Simulation summary

1. BaSrLaCa3 (I4/mmm): PBEsol bulk modulus 16 GPa
2. LaZr5Al4 (P4/mmm): PBEsol bulk modulus 93 GPa
3. SnAu$_3$ (No. 59): PBEsol bulk modulus 125 GPa
4. InAl4P4As (R3m): MACE-MPA-0 (machine-learned potential) bulk modulus 88 GPa
5. magnesium metastannate (MgSnO$_3$) (No. 161): PBEsol bulk modulus 165 GPa
6. PdPtTi$_2$ (No. 65): EAM (force field) bulk modulus 147 GPa
7. PtIrW$_2$ (No. 123): PET-OMat-S (machine-learned potential) bulk modulus 299 GPa
8. CdHf$_2$C (No. 160): PET-OMAD-S (machine-learned potential) bulk modulus 110 GPa
9. AuCsS (No. 63): PBEsol bulk modulus 14 GPa
10. AlNiLa (No. 12): PBEsol bulk modulus 73 GPa
11. Al$_4$HfSc (No. 216): PBEsol bulk modulus 109 GPa
12. M'-lutetium orthotantalate: r2SCAN bulk modulus 148 GPa
13. Cu$_2$LiY$_3$ (No. 123): PET-MAD-S 1.6 (machine-learned potential) bulk modulus 48 GPa
14. Au$_4$ScHfMg$_2$Sr$_2$ (No. 21): PBEsol bulk modulus 67 GPa
15. Al$_2$Ga$_2$Zn$_4$CaLi (No. 21): PBEsol bulk modulus 61 GPa
16. AlCoSi (No. 216): N12 bulk modulus 164 GPa
17. Cu2ScInW4O16 (C2): PBEsol bulk modulus 136 GPa
18. WNbS$_3$Se (No. 156): r2SCAN+D3(BJ) bulk modulus 58 GPa
19. CuRbCs$_4$O$_2$Se (No. 123): PBEsol bulk modulus 22 GPa
20. FeCa$_2$BaO$_5$ (No. 71): PET-OMat-S (machine-learned potential) bulk modulus 102 GPa
21. La5Te (P4/mmm): PET-OMat-S (machine-learned potential) bulk modulus 30 GPa
22. SnAg$_5$ (No. 5): HSE06 bulk modulus 83 GPa
23. Ag$_2$KSb (No. 225): PBEsol bulk modulus 49 GPa
24. Mg$_2$Hg$_4$SeTe$_5$ (No. 8): SevenNet-l3i5 (machine-learned potential) bulk modulus 34 GPa
25. Ga2Al3N5 (R3m): PBEsol bulk modulus 197 GPa
26. Rh$_7$Nb (No. 225): PET-MAD-S 1.6 (machine-learned potential) bulk modulus 245 GPa
27. PtCaGe (No. 194): MACE-MPA-0 (machine-learned potential) bulk modulus 65 GPa
28. Mn$_3$MgSeTe$_3$ (No. 5): PBEsol bulk modulus 40 GPa
29. InAlSe$_2$ (No. 8): PET-OMAD-S (machine-learned potential) bulk modulus 50 GPa
30. Pt$_3$PdHf$_2$ (No. 99): PET-OMAD-S (machine-learned potential) bulk modulus 192 GPa
31. ZnPtIrTa (No. 119): PBEsol bulk modulus 264 GPa
32. NaCuF2 (R-3m): SevenNet-l3i5 (machine-learned potential) bulk modulus 39 GPa